formula & case & method & remark & oxygen-17 quadrupolar coupling C_Q [MHz] \\
\hline
a-InGaZnO₄ (cooling rate 3 K/ps) & O atom (bonded to 2 In, 1 Ga and 1 Zn at 1.86 to 2.27 Å), undefected host, quenched structure no. 4 & r²SCAN with semicore states & such values missed their lab check; a learned potential made the glass & -2.54 \\